{"compound": "Sn2AlGaBa3", "space_group": "Imm2, orthorhombic", "method": "DFT-PBEsol", "V/N [A^3/atom]": 34.0}
{"compound": "K2LuYF8", "space_group": "P4/mmm, tetragonal", "method": "SevenNet-0 (machine-learned potential)", "E_f [eV per atom]": -3.68}
{"compound": "C14H10Br2", "space_group": "P21/c", "system": "at 0.5 GPa", "method": "DD-RSH-CAM", "computed band-gap energy [eV]": 6.11}
{"compound": "GaInNSb", "space_group": "P3m1, trigonal", "method": "SevenNet-0 (machine-learned potential)", "remark": "doubtful: it relaxed to a cell whose proportions differ from the given one's by over 8%", "V/N [A^3/atom]": 20.9}
{"compound": "Ag6AsPO8", "space_group": "R3", "system": "-3% biaxial strain in the (10-10) plane", "method": "DFT-PBEsol", "remark": "doubtful: the cell isn't fully relaxed", "computed band-gap energy [eV]": 0.33}
{"compound": "Si3C2Sn", "space_group": "P3m1, trigonal", "method": "DFT-PBEsol", "V/N [A^3/atom]": 15.1}
{"compound": "chalcopyrite CdSiAs2", "space_group": "I-42d", "system": "-1% uniaxial strain along [001]", "method": "PET-OMAD-S (machine-learned potential)", "V/N [A^3/atom]": 23.7}
{"compound": "Au2BaSiS3Se", "space_group": "C2, monoclinic", "system": "C2 site ordering, fraction of unlike pairs = 50%", "method": "DFT-r2SCAN", "E_f [eV per atom]": -0.97}